Formula, Symmetry, Case, Functional, Remark, Result
Al3Nb, I4/mmm, "W-for-Nb substitution, D022 structure", LAK + defect scattering theory, "not checked against measurements; only the initial slope, as a whole at.% may add far less; may not be converged with the cell's size; spin-orbit coupling would change it", orientationally averaged specific residual resistivity (dilute limit) 25.1 μΩ cm per at.%
gas-phase dissociative ionization e⁻ + Te(tBu) → Te + tBu⁺ + 2 e⁻, -, -, B2GP-PLYP-D3(BJ)//ωB97X-D3(BJ), not checked against measurements, minimum energy thermochemically required for the reaction at 0 K 8.70 eV
Mo growth on Mo(321) by thermal ALD with Mo(C5H5)(CO)2(NO) as the precursor and O2 followed by H2 as co-reactants, -, "doses: 10 Pa for 2 s then 100 Pa for 10 s then 100 Pa for 10 s, with 5 s purges", a mean-field microkinetic model on RPBE//rev-vdW-DF2 (worse than guessing on published processes), "this model missed its lab check; every site acts as a step edge in the model; the model has no sink for the precursor's carbon, so any that stays limits growth; saturation is unsure, as dense layers rebuild the surface; no growth of Mo, with solid Mo4O11 favoured; that may be false, as this functional puts deposition too far uphill", net Mo loading per cycle at T = 200 °C 0.018 atoms/nm²
Cu3Al, Pmmn, "Cu on Al's site paired with one Al vacancy, with the a axis shorter than b", PBEsol + transition-state theory with r²SCAN vibrations, the same calculation in r2SCAN missed its lab check on diffusion in compounds; its lowest form is Cu vacancy plus 2 × Cu on Al's site; a lower path may exist, "log₁₀ of the defect's own diffusivity parallel to c (cm²/s, not multiplied by defect concentration) at 300 °C -12.0"
wurtzite GaN, -, "Si-for-Ga substitution next to a Cd-for-Ga substitution, net spin 1 μB at charge +1 and 0 μB at charge 0", r²SCAN, one charge would lose its carrier to a band; depends on the cell's size, mass-weighted atomic displacement between the relaxed +1 and 0 charge states 0.58 amu^½ Å; maximum displacement of any atom between the q = +1 and q = 0 geometries 0.02 Å
aqueous half-reaction [VOCl(OH)(H2O)3]⁺ + e⁻ ⇌ [VOCl(OH)(H2O)2] + H2O, -, -, LC-ωPBE-D3(BJ)/SMD//B3LYP-D4 with no outer waters and a literature proton hydration energy, the same calculation in ωB97M-V/SMD missed its lab check; the method's mean absolute error on like measurements is 0.44 V, standard potential E° vs. SHE 1.54 V
bare ruthenium(0001), -, "HfCl4 adsorbed on a full inhibitor layer of trimethoxy(propyl)silane (bound by Si(nPr)(OMe)3 → SiC6H15O3* + ½ H2; 1.9 per nm²), less one molecule per cell,, 1.57 nm² cell", transition-state theory on rev-vdW-DF2//r²SCAN+rVV10, not checked against measurements; with estimated vibrations, activation energy for molecular desorption from the Arrhenius equation at 250 °C 2.70 eV; base-10 logarithm of the rate constant for desorption of the intact molecule in s⁻¹ at 150 °C -14.5; base-10 logarithm of the rate constant for desorption of the intact molecule in s⁻¹ at 250 °C -8.4; base-10 logarithm of the rate constant for desorption of the intact molecule in s⁻¹ at 350 °C -4.2
an isolated pair of neutral Cr and Bi atoms, -, "lowest electronic state found, relative to the separate atoms", scalar-relativistic Hartree-Fock, not checked against measurements, potential energy of interaction with the atoms 0.3 Å apart 11008.2 eV; potential energy of interaction with the atoms 0.35 Å apart 7299.5 eV; potential energy of interaction with the atoms 0.4 Å apart 4991.1 eV; potential energy of interaction with the atoms 0.45 Å apart 3539.3 eV; potential energy of interaction with the atoms 0.5 Å apart 2579.2 eV; potential energy of interaction with the atoms 0.6 Å apart 1416.3 eV